## Ru in fcc Rh (at the Σ5 (001) twist GB), 1.38 solute atoms per nm²
r2SCAN results
remark: this method missed its lab check
segregation energy at the most stable site, relative to the most stable site in bulk Rh (negative = bound): -0.07 eV